DFT results

Q: What does PBE give for substitutional P on the Se site in a sheet of ferrous selenide (5.56% P) (remark: doubtful)?
A: The near-Fermi-level density of states (DOS, window half-width ≈ 0.4 eV) is 0.873 states/eV per atom.

Q: What does rev-vdW-DF2 give for hexagonal HfSeTe (P6̄m2)?
A: The near-Fermi-level density of states (DOS, window half-width ≈ 0.4 eV) is 0.438 states/eV per atom.

Task: estimate the PBE result for cubic Ni₈MgMn₃Sn₄ (Pm3̄m).
Answer: near-Fermi-level density of states (DOS, window half-width ≈ 0.4 eV) 0.608 states/eV per atom, spin polarization ratio near the Fermi energy -18.60 %, largest on-site spin moment 3.537 Bohr magnetons and ΔE_mix vs. Fm3̄m Ni₂MnSn and Fm3̄m Ni₂MgSn 0.903 meV atom⁻¹

Q: What does PBEsol give for GaAlNAs (P3m1)?
A: The near-Fermi-level density of states (DOS, window half-width ≈ 0.4 eV) is 0.122 states/eV per atom.

Q: What does PBE give for substitutional Sn on the In site (next to 2 N) in orthorhombic In₄P₂NSb (Pmm2) (25% Sn)?
A: The near-Fermi-level density of states (DOS, window half-width ≈ 0.4 eV) is 0.129 states/eV per atom.

Q: What does PBEsol give for tetragonal Ti₂Rh (I4/mcm)?
A: The near-Fermi-level density of states (DOS, window half-width ≈ 0.4 eV) is 1.528 states/eV per atom.

Q: What does PBEsol give for substitutional Al on the Co site (next to 10 Co and 2 Ru) in monoclinic RuCo₆ (C2/m) (4.17% Al)?
A: The near-Fermi-level density of states (DOS, window half-width ≈ 0.4 eV) is 1.425 states/eV per atom, the spin polarization ratio near the Fermi energy is -21.07 %, the total spin moment per cell is 30.56 Bohr magnetons and the largest on-site spin moment is 1.598 Bohr magnetons.

Q: What does revTPSS give for substitutional Al on the Si site (site 1 of 4) in monoclinic ZrTi₂PtSi₄ (Pm) (1 in 16)?
A: The near-Fermi-level density of states (DOS, window half-width ≈ 0.4 eV) is 0.578 states/eV per atom.

Task: estimate the r2SCAN+rVV10 result for a neutral Ni-on-Fe antisite in L10 NiFe (P4/mmm) (32-atom cell).
Answer: near-Fermi-level density of states (DOS, window half-width ≈ 0.4 eV) 0.571 states/eV per atom, spin polarization ratio near the Fermi energy -55.90 %, total spin moment per cell 53.9 Bohr magnetons and largest on-site spin moment 2.965 Bohr magnetons

Q: What does PBEsol give for a neutral missing Ge atom (site 2 of 3) in monoclinic ordered Si₂.₅Ge₁.₅C (Cm) (30-atom cell)?
A: The near-Fermi-level density of states (DOS, window half-width ≈ 0.4 eV) is 0.192 states/eV per atom.

Task: estimate the LDA result for CaCu5-type YNi₅.
Answer: near-Fermi-level density of states (DOS, window half-width ≈ 0.4 eV) 1.110 states/eV per atom, spin polarization ratio near the Fermi energy -4.68 % and largest on-site spin moment 0.070 Bohr magnetons

Task: estimate the PBE result for a neutral missing Cr atom (site 1 of 3) in rhombohedral dichromium triselenide (30-atom cell).
Answer: near-Fermi-level density of states (DOS, window half-width ≈ 0.4 eV) 0.380 states/eV per atom, spin polarization ratio near the Fermi energy 85.34 %, total spin moment per cell 30.07 Bohr magnetons and largest on-site spin moment 3.088 Bohr magnetons

Q: What does PBE+D3(BJ) give for substitutional P on the Se site (site 5 of 7) in trigonal ordered NbMoS₀.₅Se₃.₅ (P3m1) (1 in 21) (remark: doubtful)?
A: The near-Fermi-level density of states (DOS, window half-width ≈ 0.4 eV) is 0.462 states/eV per atom.

Q: What does r2SCAN give for neutral B at an interstitial site in trigonal VMo₃N₄ (P3̄m1) (32-atom cell)?
A: The near-Fermi-level density of states (DOS, window half-width ≈ 0.4 eV) is 0.437 states/eV per atom.

Q: What does r2SCAN give for orthorhombic CsEuSi₄ (Pmmm)?
A: The near-Fermi-level density of states (DOS, window half-width ≈ 0.4 eV) is 1.023 states/eV per atom, the spin polarization ratio near the Fermi energy is 67.85 % and the largest on-site spin moment is 6.693 Bohr magnetons.

Q: What does WC give for orthorhombic HfTiN (Cmmm)?
A: The near-Fermi-level density of states (DOS, window half-width ≈ 0.4 eV) is 0.488 states/eV per atom.

Task: estimate the PBEsol result for cubic Sr₃Li (Fm3̄m).
Answer: near-Fermi-level density of states (DOS, window half-width ≈ 0.4 eV) 1.120 states/eV per atom, ρ0λ averaged over transport directions 23.20 10⁻¹⁶ Ω m² and mixing enthalpy (reference states: Sr and Li, both in space group Im3̄m) 93.55 meV atom⁻¹

Q: What does r2SCAN give for substitutional C on the N site in rock-salt zirconium mononitride (Fm3̄m) (6.25% C)?
A: The near-Fermi-level density of states (DOS, window half-width ≈ 0.4 eV) is 0.309 states/eV per atom.

Task: estimate the r2SCAN result for tetragonal Sc₂Pd₃Al₃ (P4̄m2).
Answer: near-Fermi-level density of states (DOS, window half-width ≈ 0.4 eV) 0.646 states/eV per atom

Q: What does PBE+D3(BJ) give for neutral O at an interstitial site in trigonal NbWS₃Se (P3m1) (24-atom cell)?
A: The near-Fermi-level density of states (DOS, window half-width ≈ 0.4 eV) is 0.226 states/eV per atom.

Task: estimate the PBE result for tetragonal ordered K₀.₇₅Na₀.₂₅CuMoN₂ (I4̄m2).
Answer: near-Fermi-level density of states (DOS, window half-width ≈ 0.4 eV) 0.565 states/eV per atom

Q: What does PBE+D3(BJ) give for hexagonal Ca₃Hg₃As₂P (P6̄)?
A: The near-Fermi-level density of states (DOS, window half-width ≈ 0.4 eV) is 0.389 states/eV per atom.

Q: What does PBE give for Mo₂AlC MAX phase?
A: The near-Fermi-level density of states (DOS, window half-width ≈ 0.4 eV) is 0.580 states/eV per atom.

Task: estimate the r2SCAN+SOC result for trigonal Pt₄S₂SbSe₅ (P3m1) (far pair).
Answer: near-Fermi-level density of states (DOS, window half-width ≈ 0.4 eV) 0.233 states/eV per atom

Task: estimate the PBE+D3(BJ) result for a neutral Se antisite on the W site in hexagonal NbWS₂Se₂ (P6̄m2) (24-atom cell).
Answer: near-Fermi-level density of states (DOS, window half-width ≈ 0.4 eV) 0.515 states/eV per atom

Q: What does PBE give for VW (Cmmm) (remark: doubtful)?
A: The near-Fermi-level density of states (DOS, window half-width ≈ 0.4 eV) is 0.877 states/eV per atom.

Q: What does PBEsol give for a neutral missing Sn atom in half-Heusler MgAuSn (24-atom cell) (remark: doubtful)?
A: The near-Fermi-level density of states (DOS, window half-width ≈ 0.4 eV) is 0.351 states/eV per atom.

Q: What does PBEsol give for a neutral missing O atom (site 1 of 4) in orthorhombic HfNbTi₂O₈ (Cmm2) (24-atom cell) (remark: doubtful)?
A: The near-Fermi-level density of states (DOS, window half-width ≈ 0.4 eV) is 0.369 states/eV per atom and the spin polarization ratio near the Fermi energy is 39.16 %.

Task: estimate the r2SCAN result for substitutional As on the Si site (next to 2 Co and 2 Ni) in orthorhombic CoNi₂Si₆ (Immm) (1 in 24).
Answer: near-Fermi-level density of states (DOS, window half-width ≈ 0.4 eV) 0.168 states/eV per atom

Task: estimate the PBEsol result for PtCoO2 (R-3m).
Answer: near-Fermi-level density of states (DOS, window half-width ≈ 0.4 eV) 0.264 states/eV per atom

Task: estimate the r2SCAN+SOC result for a neutral W vacancy in W2MoN3 (P-6m2) (under +2% of biaxial strain in the (0001) plane, 24-atom cell).
Answer: near-Fermi-level density of states (DOS, window half-width ≈ 0.4 eV) 0.438 states/eV per atom

Q: What does PBEsol give for rhombohedral InGaNAs (R3m) (remark: doubtful)?
A: The near-Fermi-level density of states (DOS, window half-width ≈ 0.4 eV) is 0.086 states/eV per atom.